gaseous Al(OMe)3
functional: PBE0-D3(BJ)
molecular dipole moment: 0.00 D
highest occupied molecular orbital (HOMO) energy: -7.93 eV
calculated energy difference between the LUMO and the HOMO: 7.35 eV
zero-point vibrational correction: 332.8 kJ/mol
standard molar entropy at 298 K: 425 J/(mol K)
harmonic frequency of the strongest IR band: 1231 1/cm

Ge–N bond cleavage in Ge(OH)3-NHGe(OH)3 (a cluster model of an oxidized germanium nitride surface) by HF2⁻ in aqueous solution, 3 added explicit waters, c(etchant) = 1 mol/L, along the associative path
functional: LC-ωPBE-D3(BJ)/SMD//B3LYP-D4
remark: this method missed its lab check
relative Gibbs energy of the pre-reactive complex (25 °C, separated reactants as zero): 23.1 kJ/mol
relative free energy ΔG of the adduct IM1 at 25 °C (separated reactants taken as zero): 7.4 kJ/mol
ΔG of TS2 vs. separated reactants (H transfer, 25 °C): 28.1 kJ/mol
ΔG of the second intermediate vs. separated reactants (adduct, 25 °C): -12.4 kJ/mol
ΔG‡ for Ge-N bond cleavage via TS3 measured from the separated reactants at 25 °C: 18.3 kJ/mol
ΔG of the product complex vs. separated reactants (25 °C): -4.5 kJ/mol